Calculated properties

CaY2Ga2 (space group P4/mbm) by DFT-r2SCAN -> ⟨V_Bader⟩(Ca) 16.4 Å3, ⟨V_Bader⟩(Y) 20.4 Å3, ⟨V_Bader⟩(Ga) 35.5 Å3
Rb2ZnH4 (space group Pnma) by DFT-r2SCAN -> b-axis electron effective mass 0.47 m_0, electron mass parallel to the a-axis 0.54 m_0, electron effective mass along [001] 1.1 m_0